Simulation summary

Within r²SCAN ΔSCF on r²SCAN+rVV10 geometries, a Cl atom (in ClMoO2; bonded to Mo) of the adsorbed product of the step MoO2Cl2 → MoO2Cl* + Cl* on clean Co(0001) (θ = 1.19 nm⁻²) (remark: its lab check passed, but had no case like this; the product may have lower forms) is found to have a Cl 2p3/2 binding energy (referenced to the Fermi level, calibrated to one measured line) of 198.40 eV.
Within r²SCAN+rVV10, the band of the bend of OH bonded to Si (the higher in wavenumber of 2 such; one mode per cell) at the reacting site after the step O-H* + Hf(MeCp)2Me(OMe) → O-Hf(MeCp)Me(OMe)* + MeCpH on α-cristobalite SiO2(101) with a single-silanol density of 4.9 nm⁻² (1.6 nm² per periodic cell) (remark: the product may have lower forms) is found to have a share of the assigned vibration in the band of 75 %.
the aqueous oxidation of the Ge-Ge bond of GeH(GeH3)(OH)-GeH3 (a cluster model of germanium) by H2SO5 (3 further explicit waters, etchant at 1 mol/L, its parts already together, multistep oxidation) was studied in LC-ωPBE-D3(BJ)/SMD//B3LYP-D4 (remark: this method missed its lab check), where its Gibbs free energy of the reactant complex relative to the separated reactants at 25 °C equals 4.3 kJ/mol, its Gibbs energy change from the separated reactants to the first intermediate (adduct) at 25 °C equals 15.0 kJ/mol, its Gibbs free energy change from the separated reactants to the second intermediate, an adduct, at 25 °C equals 19.0 kJ/mol, its Gibbs energy of the third transition state relative to the separated reactants (2 Ge-O bonds form, Ge-Ge breaks and O-O breaks, 25 °C) equals 124.7 kJ/mol and its product-complex free energy at 25 °C, referenced to the free reactants equals -383.6 kJ/mol.
Al(CH3)3 adsorbed on Al-terminated RuAl(100) precovered with 2.5 (EtCp) per nm² (1.61 nm² cell) was studied in rev-vdW-DF2, where its d_max(Al-C) within the adsorbate equals 1.99 Å.
Within r²SCAN+rVV10//rev-vdW-DF2, COOH adsorbed on the (321) face of molybdenum with an existing adlayer of 1.8 acac/nm² (1.67 nm² cell, acac: acetylacetonate) (remark: the same calculation in rev-vdW-DF2 missed its lab check on clean surfaces; the layer has a lower arrangement that the search missed) is found to have a ΔEf (vs. H2O(g), CH4(g), H2(g)) of 0.34 eV.
A Be substitutional on Ga neighboring an As vacancy defect in AsGa (charge +2, C3v symmetry, local vibrational mode: the highest of 2, 2-fold degenerate) was studied in PBEsol at r²SCAN's lattice, where its harmonic vibrational frequency (64-site supercell, single k-point) equals 567 1/cm.
Within r²SCAN molecular dynamics, one impact of a neutral 25 eV He atom on bare W(100) (incident along the normal, on a line that passes 1.86 Å from W at the top and 1.91 Å from W at the top, slab at 0 K, depths below the host's highest atom, negative above it) (remark: one trajectory, not a mean) is found to have a ΔPE at 12.3 fs of 12.23 eV, a ΔPE at 14.8 fs of 7.79 eV, a ΔPE at 38.7 fs of 22.33 eV, a ΔPE at 49.2 fs of 12.45 eV, a ΔPE at 91.6 fs of 15.67 eV and a ΔPE at 149.1 fs of 14.43 eV.
The band of the N-H stretch of weakly hydrogen-bonded NH2 bonded to Hf and Si (the lower in wavenumber of 2 such; one mode per cell) at the reacting site after the step N-H* + HfBr4 → N-HfBr3* + HBr on (0001)-oriented β-Si3N4 with 6.0 NH2 and 6.0 NH surface species per nm² (1.5 nm² per periodic cell) was studied in GGA-PBEsol (remark: such values missed their lab check in r2SCAN+rVV10; the product may have lower forms), where its harmonic frequency equals 3182 1/cm.